Calculated properties

Task: estimate the B2GP-PLYP-D3(BJ)//ωB97X-D3(BJ) result for the gas-phase ion-pair formation e⁻ + RhCp(CO)(PMe3) → RhCp(CO)⁻ + PMe3⁺ + e⁻ (remark: not checked against measurements).
Answer: reaction threshold energy from thermochemistry at 0 K 8.94 eV

Q: What does r2SCAN+rVV10 give for the band of the rock of CH3 bonded to Si (the highest in wavenumber of 3 such; 3 modes per cell) at the reacting site after the step N-H* + SiMe3(NMe2) → N-SiMe3* + HNMe2 on AlN(10-10) passivated with one NH2 group on every outermost Al and one H atom on every outermost N (0.9 nm² cell) (remark: not checked against measurements; the product may have lower forms)?
A: The I_IR per cell (E ⊥ surface) is 13 km/mol.

Task: estimate the PBEsol on r2SCAN+rVV10 geometries result for wurtzite AlN with Y replacing Al at the 180° domain wall on (10-10) (the zigzag inversion boundary IDB*, at +4% biaxial strain across the polar axis, charge 0, one defect per 94 Å² of wall, wall moving held flat) (remark: not checked against measurements).
Answer: activation energy of the single wall step that crosses the defect, taken in the easier direction 1.715 eV, barrier to the wall stepping through the defect in the less favourable direction 1.926 eV, overall energy barrier for the domain wall to pass the defect, easier direction 1.962 eV, E_a for domain-wall motion past the defect (overall, hard direction) 1.972 eV and barrier to domain-wall motion in the defect-free reference, same wall area 1.765 eV

Q: What does HISS give for O-site Cl in amorphous In-Zn mixed oxide ([In]:[Zn] = 1:3) (at an O site originally bonded to Zn at 1.98 Å, Zn at 2.03 Å, Zn at 2.04 Å, In at 2.06 Å) (remark: a learned potential made the glass; not checked against measurements; one site in one model)?
A: The O vacancy filling energy relative to ½Cl2 (q = 0 empty, q = +1 filled, E_F at the CBM, negative if exothermic) is -1.45 eV and the O vacancy filling energy relative to ½Cl2 (q = +2 empty, q = +1 filled, E_F at the CBM, negative if exothermic) is -1.38 eV.

Q: What does PBEsol ΔSCF on r2SCAN+rVV10 geometries give for an O atom (in O2; bonded to O, and to Ti of the surface; one of 2 alike) of reacted O3 (split into O (on Ti) and O2 (on Ti)) on (111) surface of TiN with a full oxygen overlayer where the next nitrogen layer would lie and hydrogen on every third oxygen atom (coverage 1.08 per nm²) (remark: its lab check passed, but had no case like this; an idealized termination; other products may be lower)?
A: The O 1s XPS peak position on a Fermi-referenced binding-energy scale calibrated with one measured line is 531.52 eV.

Q: What does ωB97M-V/SMD//B3LYP-D4 give for the second saddle point on the path by which water, aided by H3PO4, cleaves the Si–O bond of the SiO2 model compound Si(OH)F2-OSiH3 in aqueous solution (3 further explicit waters, etchant at 1 mol/L, associative path; at this point: H transfer)?
A: The Wiberg bond order (WBO) of the silicon–oxygen bond to the leaving group is 0.69, the IAO partial charge of the central Si is 1.97 e and the q_IAO(leaving O) is -1.02 e.

Q: What does r2SCAN+rVV10//rev-vdW-DF2 give for solid Hf(C8H13O3)2(OiPr)2 (C8H13O3 has SMILES CC([O-])=CC(=O)OC(C)(C)C) (molecular crystal, space group C2/c, 2 formula units per primitive cell) (remark: the same calculation in rev-vdW-DF2 missed its lab check on differences between like compounds)?
A: The E_sub (no ZPE or thermal corrections) is 144.3 kJ/mol and the latent heat of sublimation at 298 K is 140.7 kJ/mol.

Q: What does optB88-vdW//rev-vdW-DF2 give for Al(CH3)ClI adsorbed on Al-terminated γ-TiAl(110) (remark: the same calculation in rev-vdW-DF2 missed its lab check; some starts fell apart, so it may be short-lived)?
A: The energy of adsorption (negative = exothermic) is -1.82 eV and the reaction energy of formation from solid aluminum and the gases CH4, HCl, HI and H2 is -3.46 eV.

Q: What does r2SCAN+rVV10 give for tetrakis(tert-butoxo)hafnium adsorbed on a full inhibitor layer of butylphosphonic acid (bound by BuPO3H2 → PC4H10O3* + ½ H2; 5.7 per nm²) on bare (0001) face of ruthenium (1.57 nm² cell) (remark: the reference layer relaxed to a lower form)?
A: The shortest intermolecular H···H contact (molecule to inhibitor) is 2.16 Å, the precursor Hf height above the top non-hydrogen atom of the undisturbed layer is 4.0 Å and the Bader charge of the adsorbate is 0.01 e.

Task: estimate the ωB97X-D3(BJ) result for the gas-phase insertion pathway from TaI5 + SiCl2 to Ta(SiCl2I)I4 (remark: the bond is only partly broken in the product).
Answer: distance in the product between the formerly bonded Ta and I atoms 3.01 Å, Mayer bond order of the broken Ta-I bond in the product 0.50, length of the newly formed Ta–Si bond in the product 2.57 Å, Ta–Si Mayer bond order in the product (new bond) 0.87, length of the newly formed Si–I bond in the product 2.49 Å and Si–I Mayer bond order in the product (new bond) 0.92

Q: What does ωB97X-D3(BJ) give for gaseous GeF4(SMe2)⁺ (doublet, in loosely held pieces, cation of: (dimethyl sulfide)tetrafluorogermanium)?
A: The E_ZPE is 2.336 eV.

Q: What does r²SCAN give for interstitial O in ZrAl (Cmcm)?
A: The ΔV_rel, 192-site supercell is 2.7 Å^3 and the distance from the point-defect atom to the closest zirconium atom is 2.18 Å.